DFT results

Crystal  Symmetry  Method  Remark  Result
Zn2ZrSc  P4/mmm, no. 123  PBEsol  -  D(E) averaged from about 0.2 eV below to about 0.2 eV above E_F 0.918 states/eV per atom; average Fermi velocity 2.276 10⁵ m/s; G_H 42.49 GPa; VRH-averaged elastic modulus E 111.5 GPa; elastic stiffness constant C11 124.8 GPa; elastic stiffness constant C12 84.55 GPa
CdZn5Se3Te3  P3m1  WC  doubtful: it includes the strain energy of another functional's geometry  formation energy from the elements -0.48 eV per atom